the aqueous Ti(OH)3-OTi(OH)3 + F⁻ reaction (Ti–O cleavage, TiO2 cluster model) (1 further explicit water, [etchant] = 1 M, path with the metal binding the incoming group first) was studied in PBE0-D3(BJ)/SMD//B3LYP-D4 (remark: this method missed its lab check; the change with temperature is unreliable; the metal has fewer neighbors than in many solids, so may react far more easily than its film; the metal may hold too few waters; with so few waters the barrier may be far off; ωB97M-V's barriers on metals are below measured ones; forms with a further bridge, which can be much lower, were left out), where its decadic logarithm of the Eyring–Polanyi rate per bond in s⁻¹ at 80 °C with etchant at 1 mol dm⁻³ equals 5.9.
Within LC-ωPBE-D3(BJ)/SMD//B3LYP-D4, acid-mediated hydrolysis of the silicon–chlorine bond by aqueous H3O⁺ on a halogen-etched silicon surface modeled as a Si(SiH3)3–Cl cluster (2 additional explicit H₂O, etchant at 1 mol L⁻¹, associative reaction path) (remark: this method missed its lab check; the change with temperature is unreliable; rough, as its top isn't a saddle; probably too high, as the hydronium must stay beside the bond) is found to have a decadic logarithm of the Eyring–Polanyi rate per bond in s⁻¹ at 80 °C with etchant at 1 mol dm⁻³ of -0.9 and a decadic logarithm of the Eyring–Polanyi rate per bond in s⁻¹ at 160 °C with etchant at 1 mol dm⁻³ of 0.0.
Si-H bond scission in SiH3-H by OH⁻ with N(CH3)4⁺ in water (3 additional explicit water molecules, 1 M preassociated etchant, associative pathway) was studied in LC-ωPBE-D3(BJ)/SMD//B3LYP-D4 (remark: this method missed its lab check; the change with temperature is unreliable; rough, as its top isn't a saddle), where its log10 of the per-bond transition state theory rate in s⁻¹ at 80 °C with 1 M preformed etchant complex equals 4.3.
Within r²SCAN-D4/SMD//B3LYP-D4, the reaction in water of the OH⁻ anion with the silicon nitride model compound Si(OH)3-NHSiH3 to break the Si–N bond (2 additional explicit H₂O, etchant at 1 mol L⁻¹, associative reaction path) (remark: this method missed its lab check; the change with temperature is unreliable; ωB97M-V's Si-N barriers are far below those from measured etch rates) is found to have a decadic logarithm of the Eyring–Polanyi rate per bond in s⁻¹ at 80 °C with etchant at 1 mol dm⁻³ of 5.2.
Within PBE0-D3(BJ)/SMD//B3LYP-D4, the aqueous cleavage of the Ge-O bond of Ge(GeH3)3-OGeH3 (a cluster model of germanium's native oxide) by HF (3 further explicit waters, etchant at 1 mol/L, associative path) (remark: this method missed its lab check; the change with temperature is unreliable; rough, as its top isn't a saddle) is found to have a decadic logarithm of the Eyring–Polanyi rate per bond in s⁻¹ at 80 °C with etchant at 1 mol dm⁻³ of 0.7.
the Si-Si bond-breaking attack of OH⁻(aq) on the Si(SiH3)2(OH)-SiH3 cluster model of silicon (without additional explicit water molecules, etchant 1 mol L⁻¹, associative route) was studied in LC-ωPBE-D3(BJ)/SMD//B3LYP-D4 (remark: this method missed its lab check; the change with temperature is unreliable; with so few waters the barrier may be far off), where its decadic logarithm of the Eyring–Polanyi rate per bond in s⁻¹ at 80 °C with etchant at 1 mol dm⁻³ equals 3.5.
the aqueous cleavage of the Si-Cl bond of Si(SiH3)3-Cl (a cluster model of silicon after a halogen's etch) by HF (1 further explicit water, etchant at 1 mol/L, associative path) was studied in LC-ωPBE-D3(BJ)/SMD//B3LYP-D4 (remark: this method missed its lab check; the change with temperature is unreliable), where its decadic logarithm of the Eyring–Polanyi rate per bond in s⁻¹ at 80 °C with etchant at 1 mol dm⁻³ equals 4.0.
the aqueous oxidation of the Si-Si bond of SiF-Si at a corner of a ten-atom cage cut from silicon and capped with H, as on a (111) face (a cluster model of silicon) by peracetic acid with HF (1 mol dm⁻³ preassociated etchant, 3 further water molecules treated explicitly, oxidation in more than one elementary step) was studied in PBE0-D3(BJ)/SMD//B3LYP-D4 (remark: this method missed its lab check; the change with temperature is unreliable), where its log10 of the per-bond transition state theory rate in s⁻¹ at 80 °C with 1 M preformed etchant complex equals -0.2.
Within PBE0-D3(BJ)/SMD//B3LYP-D4, the aqueous cleavage of the Ti-N bond of Ti(OOH)(OH)2-NHTi(OH)3 (a cluster model of titanium nitride in peroxide) by HF with H3O⁺ (microsolvated by 3 additional H2O, c(preassociated etchant) = 1 mol/L, entering ligand first adds to the metal center) (remark: this method missed its lab check; the change with temperature is unreliable; the metal has fewer neighbors than in many solids, so may react far more easily than its film; the metal may hold too few waters; ωB97M-V's barriers on metals are below measured ones; forms with a further bridge, which can be much lower, were left out) is found to have a log10 of the per-bond transition state theory rate in s⁻¹ at 80 °C with 1 M preformed etchant complex of 8.4.
Within ωB97M-V/C-PCM//B3LYP-D4, Si-N bond breaking in silicon nitride (modeled by the cluster SiH(OH)2-NHSiH3) by an aqueous F⁻/NH4⁺ etchant (3 additional explicit water molecules, 1 M preassociated etchant, associative pathway) (remark: this method missed its lab check; the change with temperature is unreliable; ωB97M-V's Si-N barriers are far below those from measured etch rates) is found to have a log10 of the per-bond transition state theory rate in s⁻¹ at 80 °C with 1 M preformed etchant complex of 3.4.
Si-O scission by HF(aq) + H3O⁺(aq) in Si(OH)3-OAl(OH)2(H2O) (Al silicate cluster) (3 additional explicit water molecules, 1 M preassociated etchant, associative pathway) was studied in ωB97M-V/C-PCM//B3LYP-D4 (remark: this method missed its lab check; the change with temperature is unreliable; the metal has fewer neighbors than in many solids, so may react far more easily than its film; the metal may hold too few waters; forms with a further bridge, which can be much lower, were left out), where its log10 of the per-bond transition state theory rate in s⁻¹ at 80 °C with 1 M preformed etchant complex equals 4.0.
Within PBE0-D3(BJ)/SMD//B3LYP-D4, H3O⁺-mediated Si–O bond hydrolysis in SiF3–OSi(OH)3 (SiO2 cluster model) in aqueous solution (1 extra explicit H2O, 1 M etchant, associative mechanism) (remark: this method missed its lab check; the change with temperature is unreliable; a lower path may exist; with so few waters the barrier may be far off) is found to have a decadic logarithm of the Eyring–Polanyi rate per bond in s⁻¹ at 80 °C with etchant at 1 mol dm⁻³ of -4.3 and a decadic logarithm of the Eyring–Polanyi rate per bond in s⁻¹ at 160 °C with etchant at 1 mol dm⁻³ of -2.8.
Within r²SCAN-D4/SMD//B3LYP-D4, the aqueous cleavage of the Ti-O bond of Ti(OH)3-OSi(OH)3 (a cluster model of a silicate of Ti) by HF with H3O⁺ (3 further explicit waters, etchant at 1 mol/L, its parts already together, a path on which the metal first binds the new group) (remark: this method missed its lab check; the change with temperature is unreliable; the metal has fewer neighbors than in many solids, so may react far more easily than its film; the metal may hold too few waters; ωB97M-V's barriers on metals are below measured ones; forms with a further bridge, which can be much lower, were left out) is found to have a log10 of the per-bond transition state theory rate in s⁻¹ at 80 °C with 1 M preformed etchant complex of 6.2.
aqueous-phase rupture of the Ga–O linkage in Ga(OH)2(H2O)-OGa(OH)2(H2O), a cluster mimicking Ga2O3, by a pair of HF molecules (microsolvated by 3 additional H2O, c(preassociated etchant) = 1 mol/L, entering ligand first adds to the metal center) was studied in LC-ωPBE-D3(BJ)/SMD//B3LYP-D4 (remark: this method missed its lab check; the change with temperature is unreliable; the metal has fewer neighbors than in many solids, so may react far more easily than its film; the metal may hold too few waters; ωB97M-V's barriers on metals are below measured ones; forms with a further bridge, which can be much lower, were left out), where its log10 of the per-bond transition state theory rate in s⁻¹ at 80 °C with 1 M preformed etchant complex equals 6.6.
Within ωB97M-V/C-PCM//B3LYP-D4, the Si-H bond of SiH(SiH3)2-H, a cluster model of Si, cleaved in water by OH⁻ with N(CH3)4⁺ (3 additional explicit water molecules, 1 M preassociated etchant, associative pathway) (remark: this method missed its lab check; the change with temperature is unreliable; rough, as its top isn't a saddle) is found to have a log10 of the per-bond transition state theory rate in s⁻¹ at 80 °C with 1 M preformed etchant complex of 2.1.
Within ωB97M-V/C-PCM//B3LYP-D4, H3O⁺-mediated In–P bond hydrolysis in In(OH)2(H2O)–PH2 (InP cluster model) in aqueous solution (3 additional explicit water molecules, 1 M etchant, hydrolysis) (remark: this method missed its lab check; the change with temperature is unreliable; the metal has fewer neighbors than in many solids, so may react far more easily than its film; the metal may hold too few waters; ωB97M-V's barriers on metals are below measured ones) is found to have a decadic logarithm of the Eyring–Polanyi rate per bond in s⁻¹ at 80 °C with etchant at 1 mol dm⁻³ of -0.3 and a decadic logarithm of the Eyring–Polanyi rate per bond in s⁻¹ at 160 °C with etchant at 1 mol dm⁻³ of 2.3.